Simulation summary

r²SCAN gives Al3Fe4Si (P4/mmm, tetragonal) an energy of formation of -0.2 eV/atom.
HSE gives pseudobrookite Ga2O5Ti an energy of formation of -2.4 eV/atom.
HSE06+D3 gives Bi2PbSe4 (R-3m, rhombohedral) an energy of formation of -0.5 eV/atom.
r²SCAN gives Co4Y3 (Immm, orthorhombic) an energy of formation of -0.1 eV/atom.